DFT results

When the bond-breaking step CH3OH* → CH2OH* + H* on fluorine-precovered rhodium (111), 11.9 F nm⁻² (1.01 nm² cell) is calculated with rev-vdW-DF2 (remark: this method missed its lab check on clean surfaces' barriers; the barrier may be too high, as the path starts above the reactants' lowest state; only an estimate, as no saddle converged), the intrinsic activation energy of the surface step, from the adsorbed reactant is 1.53 eV.

We ran RPBE//rev-vdW-DF2 on the reaction Ni(dmap)2* → Ni(CH3N(CH3)CHCH(CH3)O)(dmap)* + H* on Ni/Si-terminated NiSi(111) precovered with 3.9 I per nm² (1.54 nm² cell, dmap: 1-dimethylamino-2-propoxide) (remark: the barrier may be far too high, as the path may not begin at the reactant's lowest pose; the layer rearranges into a higher form than its reference, and a lower one may exist) and found that its intrinsic activation energy of the surface step, from the adsorbed reactant is 2.88 eV.

We ran harmonic transition-state theory on r²SCAN+rVV10//rev-vdW-DF2 on the reaction Si3H8* → SiH3SiH2SiH2* + H* on Si-terminated TaSi2(10-12) precovered with 11.8 Si per nm² (1.53 nm² cell) (remark: the same calculation in rev-vdW-DF2 missed its lab check on clean surfaces' barriers) and found that its log₁₀ of the forward rate constant k_f (s⁻¹) at 200 °C is 7.7, its log₁₀ of the forward rate constant k_f (s⁻¹) at 300 °C is 8.4, its log₁₀ of the forward rate constant k_f (s⁻¹) at 400 °C is 8.9, its log10(k_rev/s⁻¹) at 300 °C, per site at unit coverages is -3.3 and its log10 of the reactive sticking coefficient at 300 °C is -3.2.

When an O atom (bonded to 3 In and 1 Zn; 2.76 Å from the defect) at an O vacancy holding one H (charge -1; as H on metal; the missing O was bonded to 4 In; nearest metals In at 2.0 Å, In at 2.0 Å, In at 2.5 Å, In at 2.5 Å and Zn at 3.4 Å) in amorphous multicomponent oxide with In, Ga and Zn cations in a mole ratio of 10:1:1 is calculated with HSE06 on r²SCAN geometries (remark: such values missed their lab check; a learned potential made the glass; it may ionize in a larger cell; metals trap two of the electrons, and in HSE06 such forms are almost never as stable as charge +1), the ¹⁷O quadrupole coupling constant (C_Q) is -2.95 MHz.